DFT results

Calculations on GeSb2Te4 [Pbam] with r²SCAN+rVV10 yield a germanium electric field gradient (Vzz) of 1.22 ×10²¹ V/m², a Ge quadrupolar asymmetry parameter ηQ of 0.59, a modulus of the germanium nuclear quadrupole coupling e²Qq/h of 5.80 MHz, a highest NQR transition frequency for Ge of 0.940 MHz, an antimony electric field gradient (Vzz) of -18.3 ×10²¹ V/m² and a Sb quadrupolar asymmetry parameter ηQ of 0.15.
With r2SCAN meta-GGA, we obtain for FrTcF6 [R-3m] a fluorine electric field gradient (Vzz) of 9.62 ×10²¹ V/m² and a F quadrupolar asymmetry parameter ηQ of 0.66.
With r2SCAN meta-GGA, we obtain for NiPdZnGa [P4mm] a gallium electric field gradient (Vzz) of -0.90 ×10²¹ V/m², a Ga quadrupolar asymmetry parameter ηQ of 0.00, a modulus of the gallium nuclear quadrupole coupling e²Qq/h of 3.73 MHz and a highest NQR transition frequency for Ga of 1.86 MHz.
With r2SCAN meta-GGA, we obtain for BaMnAgP [P4/nmm] a barium electric field gradient (Vzz) of -9.31 ×10²¹ V/m², a Ba quadrupolar asymmetry parameter ηQ of 0.00, a modulus of the barium nuclear quadrupole coupling e²Qq/h of 53.1 MHz, a highest NQR transition frequency for Ba of 26.6 MHz, a manganese electric field gradient (Vzz) of 1.63 ×10²¹ V/m² and a Mn quadrupolar asymmetry parameter ηQ of 0.00.
With r2SCAN meta-GGA, we obtain for LaMg3Sn2 [C2/m] a lanthanum electric field gradient (Vzz) of 4.23 ×10²¹ V/m², a La quadrupolar asymmetry parameter ηQ of 0.04, a modulus of the lanthanum nuclear quadrupole coupling e²Qq/h of 21.1 MHz and a highest NQR transition frequency for La of 4.52 MHz.
With r²SCAN+rVV10, we obtain for K3TiCl7 [Cm] a titanium electric field gradient (Vzz) of 2.18 ×10²¹ V/m², a Ti quadrupolar asymmetry parameter ηQ of 0.01, a modulus of the titanium nuclear quadrupole coupling e²Qq/h of 13.0 MHz and a highest NQR transition frequency for Ti of 2.80 MHz.
Calculations on PtRh2S4 [Fd-3m] with r2SCAN meta-GGA yield a platinum electric field gradient (Vzz) of 0.00 ×10²¹ V/m², a rhodium electric field gradient (Vzz) of -4.69 ×10²¹ V/m², a Rh quadrupolar asymmetry parameter ηQ of 0.00, a sulfur electric field gradient (Vzz) of 3.66 ×10²¹ V/m², a S quadrupolar asymmetry parameter ηQ of 0.00 and a modulus of the sulfur nuclear quadrupole coupling e²Qq/h of 6.14 MHz.
With r2SCAN meta-GGA, we obtain for K2Ag2PbF6 [C2/m] a potassium electric field gradient (Vzz) of -0.88 ×10²¹ V/m², a K quadrupolar asymmetry parameter ηQ of 0.40, a modulus of the potassium nuclear quadrupole coupling e²Qq/h of 1.28 MHz, a highest NQR transition frequency for K of 0.656 MHz, a silver electric field gradient (Vzz) of 13.1 ×10²¹ V/m² and an Ag quadrupolar asymmetry parameter ηQ of 0.85.
With r2SCAN meta-GGA, we obtain for YMg2Sn2 [P4/mmm] an yttrium electric field gradient (Vzz) of 1.92 ×10²¹ V/m², an Y quadrupolar asymmetry parameter ηQ of 0.00, a magnesium electric field gradient (Vzz) of -0.51 ×10²¹ V/m², a Mg quadrupolar asymmetry parameter ηQ of 0.80, a modulus of the magnesium nuclear quadrupole coupling e²Qq/h of 2.47 MHz and a highest NQR transition frequency for Mg of 0.675 MHz.
Calculations on BaRh2Sb [R-3m] with r²SCAN+rVV10 yield an antimony electric field gradient (Vzz) of 8.41 ×10²¹ V/m², a Sb quadrupolar asymmetry parameter ηQ of 0.00, a modulus of the antimony nuclear quadrupole coupling e²Qq/h of 110 MHz and a highest NQR transition frequency for Sb of 33.1 MHz.
With r²SCAN+U, we obtain for ZnCoF5 [C2/c] a zinc electric field gradient (Vzz) of 2.60 ×10²¹ V/m², a Zn quadrupolar asymmetry parameter ηQ of 0.82, a modulus of the zinc nuclear quadrupole coupling e²Qq/h of 7.68 MHz, a highest NQR transition frequency for Zn of 2.09 MHz, a cobalt electric field gradient (Vzz) of 17.2 ×10²¹ V/m² and a Co quadrupolar asymmetry parameter ηQ of 0.41.
Calculations on C12H6N2S4 [P2_1/c] with r²SCAN+rVV10 yield a nitrogen electric field gradient (Vzz) of -7.42 ×10²¹ V/m², a N quadrupolar asymmetry parameter ηQ of 0.23, a modulus of the nitrogen nuclear quadrupole coupling e²Qq/h of 3.67 MHz and a highest NQR transition frequency for N of 2.96 MHz.